First-principles data

α-cristobalite SiO2(101) with a single-silanol density of 4.9 nm⁻², band of the O-H stretch of weakly hydrogen-bonded OH bonded to B (one mode per cell) at the reacting site before the step B-O-H* + Hf(NMe2)4 → B-O-Hf(NMe2)3* + HNMe2 (earlier: BCl3 binds at O-H and loses Cl as HCl, then H2O replaces the grafted group's Cl with OH, releasing HCl (twice)), in-plane cell area of 1.6 nm² by rev-vdW-DF2 (remark: not checked against measurements) -> infrared intensity (per cell, field normal to the surface) 31 km/mol
Si(001)-2×1 with all other surface sites capped by H, band of the symmetric Si-H stretch of SiH3 bonded to Ge (one mode per cell) at the reacting site after the step SiH3CH3(g) → SiH3* + CH3* (at the two atoms of one dimer (bare Si and bare Ge)), in-plane cell area of 2.4 nm² by GGA-PBEsol (remark: not checked against measurements; the product may have lower forms; rough, from few k-points) -> infrared intensity (per cell, summed over both in-plane directions) 20 km/mol
β-Si3N4(0001) with 6.0 NH2/nm² and 6.0 NH/nm², band of the C-H stretch of CH bonded to two C (5 modes per cell) at the reacting site after the step N-H* + SiPh(OMe)3 → N-SiPh(OMe)2* + MeOH, in-plane cell area of 1.5 nm² by rev-vdW-DF2 (remark: not checked against measurements; the product may have lower forms) -> infrared intensity (per cell, field normal to the surface) 4.5 km/mol
amorphous InGaZnO4 slab bearing 6.9 OH per square nanometer of surface, band of the bend of OH bonded to Ga (the higher in wavenumber of 2 such; one mode per cell) at the reacting site before the step O-H* + O-AlCl2* → (O)2AlCl* + HCl (earlier: AlCl3 monomer binds at O-H and loses Cl as HCl), in-plane cell area of 1.2 nm² by GGA-PBEsol (remark: not checked against measurements; one small patch, and a learned potential made the glass; other bonds also changed, which the equation doesn't show) -> infrared intensity (per cell, field normal to the surface) 14 km/mol